Calculated properties

With ωB97M-V//ωB97X-D3(BJ), we obtain for the gas-phase ligand exchange Ni(CH2CHCH2)2 + SiH3N(CH3)2 → Ni(CH2CHCH2)(N(CH3)2) + SiH3CH2CHCH2 (remark: not checked against measurements) a TS enthalpy at 298 K relative to separated reactants (singlet pathway, step 1 of 2) of 116.8 kJ/mol. With PBE0-D3(BJ)//ωB97X-D3(BJ), we obtain for the gas-phase protolysis Ru(CH3)Cp(CO)2 + CH3OH → Ru(CH3O)Cp(CO)2 + CH4 (remark: the same calculation in ωB97M-V missed its lab check on activation energies) a TS enthalpy at 298 K relative to separated reactants (singlet pathway, step 1 of 2) of 142.9 kJ/mol.